First-principles data

r²SCAN run on hexagonal ordered Ba₀.₅Sr₀.₅Au₃Ga₂ [P6/mmm] finished: ΔE_mix vs. P6/mmm SrAu₃Ga₂ and P6/mmm BaAu₃Ga₂ = 5.565 meV atom⁻¹